Computed values

formula; space group; case; theory; remark; result
SnMgO2; -; atomically thin sheet, under an in-plane biaxial strain of -2%; DFT-LDA; doubtful: it relaxed to a cell whose proportions differ from the given one's by over 8%; "hole mass (harmonic mean over directions) 1.504 m_e; energy relative to the unstrained cell 5.703 meV/atom; mean in-plane stress, positive in tension -3.639 N/m"
antiperovskite La3AlN; Pm-3m; -; PET-MAD-S 1.6 (machine-learned potential); -; bulk modulus 65 GPa
AlYO3; P3m1; (0001) in-plane biaxial strain of +2%, no out-of-plane cell relaxation; DFT (PBE); -; "energy relative to the unstrained cell 10.25 meV/atom; mean in-plane stress, positive in tension 6.454 GPa"
GaAl6N7; R3m; (0001) biaxial strain, ε = -3%; DFT (PBEsol); -; mean electron mass 0.37 electron masses
Li4AgInSi2; R-3m; on the lattice of Li4AgInGe2; TPSS; -; density of states within about 0.2 eV of the Fermi level 0.331 states/eV per atom
LiCa2Fe2; C2/c; -; DFT (PBE); -; largest spin moment on one atom 2.410 μB
Si2As2O; I4/mmm; -; DFT (PBE); -; "lattice constant a 4.659 Å; lattice constant c 10.17 Å; density 3.341 g/cm³; mean distance to the nearest neighbour 1.982 Å"
HfWTi2O8; Pmm2; (001) in-plane biaxial strain of +1.5%, no out-of-plane cell relaxation; PET-MAD-S 1.6 (machine-learned potential); doubtful: it relaxed to a cell whose proportions differ from the given one's by over 8%; "energy relative to the unstrained cell 3.035 meV/atom; mean in-plane stress, positive in tension 0.086 GPa"